Task: estimate the r2SCAN meta-GGA result for CaRhBe4Ge2 in P4/mmm.
Answer: net magnetization 0.00 μ_B/atom

Q: What does r²SCAN+rVV10 give for RbKPt in P4/nmm?
A: The net magnetization is 0.00 μ_B/atom.

Task: estimate the r2SCAN meta-GGA result for Li3RaHg2 in P6/mmm.
Answer: net magnetization 0.00 μ_B/atom

Task: estimate the r2SCAN meta-GGA result for LiLaTi2O6 in R3.
Answer: net magnetization 0.00 μ_B/atom

Q: What does r2SCAN meta-GGA give for BaAuPb3 in Cmmm?
A: The net magnetization is 0.00 μ_B/atom.

Task: estimate the rev-vdW-DF2 result for TaBr2F in C2/m.
Answer: net magnetization 0.00 μ_B/atom

Q: What does r2SCAN meta-GGA give for K6CdTe4 in P63mc?
A: The net magnetization is 0.00 μ_B/atom.

Task: estimate the r2SCAN meta-GGA result for Rb2PbGeBr6 in P21.
Answer: net magnetization 0.00 μ_B/atom